Simulation summary

According to DFT-LDA, InAs (#71) (lattice parameters set to InSb values) has an electronic DOS in a window of about ±0.2 eV centered on the Fermi energy of 0.443 states/eV per atom and a mean magnitude of the group velocity on the Fermi surface of 10.31 10⁵ m/s.

At the r²SCAN level, Hf2VN3 (I4/mmm) (on the lattice of Hf2ZrN3) (remark: doubtful) shows an electronic DOS in a window of about ±0.2 eV centered on the Fermi energy of 0.255 states/eV per atom.

At the GGA-PBE level, Zr₂CuZnSi₄ (#115) shows an electronic DOS in a window of about ±0.2 eV centered on the Fermi energy of 0.150 states/eV per atom.

At the GGA-PBEsol level, Ag₂NiSn (#25) (+3% (001) biaxial strain) shows an electronic DOS in a window of about ±0.2 eV centered on the Fermi energy of 0.483 states/eV per atom, an energy relative to the unstrained structure of 9.778 meV atom⁻¹ and a direction-averaged in-plane stress σ_ip (positive for tension) of 3.317 GPa.

According to rSCAN, TiCrCSi (#160) (-4.5% uniaxial deformation along [0001]) has an electronic DOS in a window of about ±0.2 eV centered on the Fermi energy of 0.702 states/eV per atom and a mean magnitude of the group velocity on the Fermi surface of 2.386 10⁵ m/s.

At the r²SCAN level, BaSrIrO₄ (#107) shows an electronic DOS in a window of about ±0.2 eV centered on the Fermi energy of 0.526 states/eV per atom.

According to DFT-LDA, PbSi₃C₂Ge₂ (#156) (pressurized to 4 GPa) (remark: doubtful: the k-mesh, or the interpolation on it, may be too coarse) has an electronic DOS in a window of about ±0.2 eV centered on the Fermi energy of 0.174 states/eV per atom.

According to DFT-LDA, hcp Hf (P63/mmc) (+1.5% biaxial strain in the (10-10) plane) has an electronic DOS in a window of about ±0.2 eV centered on the Fermi energy of 0.861 states/eV per atom and a mean magnitude of the group velocity on the Fermi surface of 3.680 10⁵ m/s.

According to GGA-PBE, Pb₂RuSnO₆ (#25) has an electronic DOS in a window of about ±0.2 eV centered on the Fermi energy of 0.300 states/eV per atom, a spin polarization near E_F of -23.83 % and a highest spin magnetic moment among all atomic sites of 1.232 μB.

At the GGA-PBEsol level, LuPb₂AsS₆ (#123) shows an electronic DOS in a window of about ±0.2 eV centered on the Fermi energy of 0.683 states/eV per atom.

According to DFT-LDA, Ni₂NH (#115) (remark: doubtful) has an electronic DOS in a window of about ±0.2 eV centered on the Fermi energy of 0.220 states/eV per atom.

According to GGA-PBEsol, RhAl (#156) (lattice parameters set to RhCo values) has an electronic DOS in a window of about ±0.2 eV centered on the Fermi energy of 0.641 states/eV per atom, a mean magnitude of the group velocity on the Fermi surface of 5.001 10⁵ m/s, a directionally averaged bare plasma frequency of 6.888 eV, an intraband plasma frequency ω_p (E ∥ ab) of 7.793 eV, a c-axis Drude plasma frequency of 4.568 eV and a direction-averaged resistivity scaling figure of merit (ρ_0λ) of 6.838 10⁻¹⁶ Ω m².